Calculated properties

r²SCAN+rVV10 predicts that the reaction MoO2Cl2 → MoO2Cl* + Cl* on bare Si-Co-Si-terminated CoSi₂(111) surface (1.10 nm² cell) (remark: other bonds change too) has a dTS(Mo–Cl) of the bond cleaved in the reaction of 3.50 Å, a lower bound on the saddle-point imaginary frequency of 102 cm-1 and a zero-point correction to the activation energy measured from the separated reactants of 0.06 eV.